Computed values

With r2SCAN+U, we obtain for Na2NiF6 in P321 a bulk modulus of 38 GPa, a shear modulus of 13 GPa and a Young's modulus of 36 GPa.

Calculations on RbLuAgTe4 in P4/nmm with DFT (PBEsol) yield a bulk modulus of 35 GPa, a shear modulus of 15 GPa and a Young's modulus of 38 GPa.

With r2SCAN meta-GGA, we obtain for ZnBe2N2 in Imm2 a bulk modulus of 75 GPa, a shear modulus of 26 GPa and a Young's modulus of 70 GPa.

Calculations on BiAu3I6 in R3 with r2SCAN+rVV10 yield a bulk modulus of 17 GPa, a shear modulus of 7 GPa and a Young's modulus of 17 GPa.

Calculations on Na3La5Sb6 in R3 with r2SCAN+rVV10 yield a bulk modulus of 44 GPa, a shear modulus of 21 GPa and a Young's modulus of 55 GPa.

With r2SCAN meta-GGA, we obtain for ScTiSi2 in Pbcm a bulk modulus of 126 GPa, a shear modulus of 85 GPa and a Young's modulus of 209 GPa.

With r2SCAN meta-GGA, we obtain for NaAlSiO4 in I-4 a bulk modulus of 62 GPa, a shear modulus of 36 GPa and a Young's modulus of 90 GPa. In the lab, NaAlSiO4 (calcium ferrite type, Pnma) shows a bulk modulus of 185 GPa (polycrystal, third-order Birch-Murnaghan fit, K' refined, diamond anvil cell XRD). In the lab, NaAlSiO4 (nepheline, P63) shows a shear modulus of 28.2 GPa (natural mineral, Southeast Tuva) and a Young's modulus of 77.4 GPa (natural mineral, Vishnevya Mts).

Calculations on Ta2NiP in Pnma with r2SCAN meta-GGA yield a bulk modulus of 249 GPa, a shear modulus of 130 GPa and a Young's modulus of 333 GPa.